Calculated properties

* Ta3W (P4/mmm, No. 123), (110) surface, outermost layer TaW, subsurface 2 Ta and, on the other side, outermost layer 2 Ta, subsurface TaW: DFT-r2SCAN mean surface energy 3.12 J/m², mean tensile surface stress averaged over directions 0.4 N/m
* CSc3 (R-3m, No. 166), (0001) surface, outermost layer Sc, subsurface C and, on the other side, outermost layer Sc, subsurface Sc and C: DFT-r2SCAN mean surface energy 0.94 J/m², mean tensile surface stress averaged over directions -0.1 N/m
* Ca7CuPt2O12 (C2), (100) surface, ending in half a plane of O over half a plane of O and Ca3Cu and, on the other side, ending in half a plane of O over half a plane of O and 2 Ca: DFT-r2SCAN mean surface energy 1.41 J/m², filled surface states above valence top 0.20 eV, empty surface states below conduction bottom 0.74 eV, mean tensile surface stress averaged over directions 0.9 N/m
* Ge2Mg4Sr (P42/mnm, No. 136), (100) surface, outermost layer Mg, subsurface Mg and Ge and, on the other side, outermost layer Sr, subsurface Mg: DFT-r2SCAN mean surface energy 0.92 J/m², mean tensile surface stress averaged over directions 0.4 N/m